DFT results

NaNbWO6 (P-421m) (+0.5% biaxial strain in the (001) plane) was studied in PBEsol (remark: doubtful), where its hole effective mass (harmonic mean over directions) equals 3.868 m_e.
Within r2SCAN+rVV10, C5FeSe5 (C2/c, No. 15) (+2% biaxial strain in the (100) plane) is found to have a hole effective mass (harmonic mean over directions) of 1.199 m_e.
C2H10N2O5 (P21212, No. 18) (at 2 GPa) was studied in LAK (remark: doubtful), where its hole effective mass (harmonic mean over directions) equals 4.269 m_e.
Within rVV10, C2Br3N (P21/c, No. 14) (at 1.5 GPa) is found to have a hole effective mass (harmonic mean over directions) of 2.093 m_e.
Within r2SCAN, LiAgCuTaTe4 (P222, No. 16) (remark: doubtful) is found to have a hole effective mass (harmonic mean over directions) of 0.611 m_e.
Ba2MgHgO4 (P2/m) was studied in PBEsol (remark: doubtful), where its hole effective mass (harmonic mean over directions) equals 1.327 m_e.
YbBO3 (R-3c, No. 167) was studied in PBEsol (remark: 4f levels left out), where its hole effective mass (harmonic mean over directions) equals 1.411 m_e and its median optical transition energy equals 10.79 eV.
Within PBEsol, Na2MgCl2Br2 (Cmmm, No. 65) (remark: doubtful) is found to have a hole effective mass (harmonic mean over directions) of 1.610 m_e.
Within r2SCAN, ScBi2FeO6 (R-3, No. 148) is found to have a hole effective mass (harmonic mean over directions) of 1.593 m_e and a maximum spin magnetic moment on a single atom of 4.119 μ_B.
Within r2SCAN, Cd5MgS5Se (Cm, No. 8) is found to have a hole effective mass (harmonic mean over directions) of 0.493 m_e.
Within r2SCAN+rVV10, C3H3IO2 (Cmce) (at 2 GPa) is found to have a hole effective mass (harmonic mean over directions) of 2.166 m_e.
When unstrained SiC (6H, P63mc) is measured, the hole mass is 1 m_e (single overall value). Within PBEsol, 87R-SiC (+2.4% biaxial strain in the (0001) plane) (remark: doubtful: the result may have an error that comes from the set-up or the analysis) is found to have a hole effective mass (harmonic mean over directions) of 0.594 m_e.
Within HISS, C20H16 (P-1, No. 2) (remark: doubtful) is found to have a hole effective mass (harmonic mean over directions) of 2.895 m_e.
Within r2SCAN, Sr2BiTaO6 (Fm-3m, No. 225) is found to have a hole effective mass (harmonic mean over directions) of 0.347 m_e.
Within rVV10, bromoform (CHBr3) (P63, No. 173) (at 4 GPa) (remark: doubtful) is found to have a hole effective mass (harmonic mean over directions) of 0.870 m_e.
Cs2HgSe2 (C2/m, No. 12) (+2.4% biaxial strain in the (001) plane, other dimensions held) was studied in r2SCAN, where its hole effective mass (harmonic mean over directions) equals 1.314 m_e, its strain energy equals 3.975 meV atom⁻¹ and its mean in-plane stress (negative in compression) equals 0.640 GPa.
Within mBJ, Ca2Lu2O5 (P4/mmm, No. 123) (remark: doubtful) is found to have a hole effective mass (harmonic mean over directions) of 2.622 m_e.
Sr3Al2O6 (I4/mmm) (+1.2% biaxial strain in the (100) plane) was studied in PBEsol+D3(BJ), where its hole effective mass (harmonic mean over directions) equals 1.058 m_e.
Within r2SCAN+D4, C6Al2Cl10N2S4 (P-1) (-2% uniaxial strain along [001]) (remark: doubtful) is found to have a hole effective mass (harmonic mean over directions) of 2.632 m_e.
Within PBEsol, Pb3Cd2S3Te2 (R3m, No. 160) (+3% uniaxial strain along [1-100], other dimensions held) is found to have a hole effective mass (harmonic mean over directions) of 0.454 m_e, a strain energy of 5.298 meV atom⁻¹ and a uniaxial stress σ (positive in tension) of 2.165 GPa.
Sc2In2P3F3 (C2, No. 5) was studied in r2SCAN, where its hole effective mass (harmonic mean over directions) equals 1.329 m_e.
Within LAK, Ga4AlSb5 (Cm, No. 8) is found to have a hole effective mass (harmonic mean over directions) of 0.100 m_e.
Y2Si2O7 (Fd-3m, No. 227) (+1% uniaxial strain along [110], other dimensions held) was studied in SCAN (remark: doubtful), where its hole effective mass (harmonic mean over directions) equals 1.505 m_e.
Within PBEsol, CdTe2O5 (C2/c, No. 15) (remark: doubtful) is found to have a hole effective mass (harmonic mean over directions) of 2.636 m_e.
Within r2SCAN+D3(BJ), IBr3 (P-1, No. 2) (on the lattice of ICl3) is found to have a hole effective mass (harmonic mean over directions) of 1.551 m_e.
Within r2SCAN+rVV10, Pt5O8 (F-43m) (remark: doubtful: the gap is so narrow that the bands may be inverted) is found to have a hole effective mass (harmonic mean over directions) of 2.976 m_e.
C20H10N2 (P-1, No. 2) (at 1.5 GPa) was studied in LDA, where its hole effective mass (harmonic mean over directions) equals 2.565 m_e.
Within mTASK, lithium niobite (LiNbO2) (+3% uniaxial strain along [1-100]) is found to have a hole effective mass (harmonic mean over directions) of 0.626 m_e.
LiZrRhPb (F-43m) was studied in r2SCAN (remark: doubtful), where its hole effective mass (harmonic mean over directions) equals 0.579 m_e.
Within PBEsol, Ba2SnTe3 (P-3m1) (remark: doubtful) is found to have a hole effective mass (harmonic mean over directions) of 0.614 m_e.
Within PBEsol, CsKH2I4 (I422) is found to have a hole effective mass (harmonic mean over directions) of 0.812 m_e, a GH of 3.63 GPa, a VRH-averaged elastic modulus E of 9.67 GPa, an elastic stiffness coefficient c11 of 14.99 GPa and an elastic stiffness coefficient c12 of 12.20 GPa.
Al2CuAgO4 (P-6m2, No. 187) was studied in AK13 (remark: doubtful), where its hole effective mass (harmonic mean over directions) equals 6.978 m_e.